First-principles data

- bare Ru(0001) relative to amorphous SiO<sub>2</sub> carrying F at 4.1 nm⁻², initial uptake of bis(cyclopentadienyl)ruthenium with no inhibitor, under 10 Pa of precursor: transition-state theory on optB88-vdW//r2SCAN+rVV10 (no better than guessing on published processes) (remark: r2SCAN+rVV10 missed its lab check on sticking probabilities; first steps on ideal surfaces, not a film's selectivity; one patch of a glass that a learned potential made; the limits are for a further step that takes 1 s or no time; the slab has a lower form; this approach missed its lab check on selectivity; uptake on Ru(0001) may be too high) lower bound of log₁₀(r<sub>A</sub>/r<sub>B</sub>) with A = Ru(0001) and B = fluorinated SiO<sub>2</sub> at 150 °C 33.7, lower bound of log₁₀(r<sub>A</sub>/r<sub>B</sub>) with A = Ru(0001) and B = fluorinated SiO<sub>2</sub> at 250 °C 27.9, lower bound of log₁₀(r<sub>A</sub>/r<sub>B</sub>) with A = Ru(0001) and B = fluorinated SiO<sub>2</sub> at 350 °C 24.0, upper bound of lg(r(Ru(0001))/r(F-terminated SiO<sub>2</sub>)) at T = 150 °C 44.7, upper bound of lg(r(Ru(0001))/r(F-terminated SiO<sub>2</sub>)) at T = 250 °C 39.2, upper bound of lg(r(Ru(0001))/r(F-terminated SiO<sub>2</sub>)) at T = 350 °C 35.5